First-principles data

Al4GeHfO10 (Amm2)
functional: r2SCAN
ε(0): 17.5

LaPtAs (P-6m2)
functional: PBEsol
lowest Γ-point phonon frequency excluding acoustic modes (imaginary reported as negative): -31.28 cm⁻¹

LaLu3Te4F4 (Imm2)
functional: vdW-DF-cx
calculated Eg (direct): 0.968 eV

Mg2ZnO3 (I4/mmm), under 8 GPa pressure
functional: HSE06
calculated Eg (direct): 5.587 eV

Ni2In-type calcium hydride (P63/mmc), starting from the P63/mmc structure
functional: WC
remark: doubtful: it includes the strain energy of another functional's geometry
energy per atom referenced to the Pnma structure: 44.51 meV per atom

Heusler CrFe2Ga (Fm-3m)
functional: PBEsol
lowest Γ-point phonon frequency excluding acoustic modes (imaginary reported as negative): 211.3 cm⁻¹

ordered ReSTe0.75Se0.25 (R3m), (0001) biaxial strain, ε = -0.5%
functional: PET-OMat-S (machine-learned potential)
mean atomic volume: 21.0 Å3/atom

AgIn2GaF6 (P-3m1)
functional: LDA
electron effective mass: 0.58 m_0

Tl3VSe4 (I-43m), +3% biaxial strain in the (111) plane
functional: PET-OMAD-S (machine-learned potential)
mean atomic volume: 28.5 Å3/atom

Zr4C3N (Pm-3m), same cell size and shape as Ti4C3N
functional: LDA
calculated band gap: 0.00 eV

Ti2S3Se (Pm)
functional: HSE06
remark: doubtful
calculated band gap: 0.26 eV

Sr2CuGa (R3m)
functional: r2SCAN
mean atomic volume: 33.5 Å3/atom